r²SCAN gives MgCu2 on top of O-terminated diamond(001) a γ_int of -3.98 J m-2.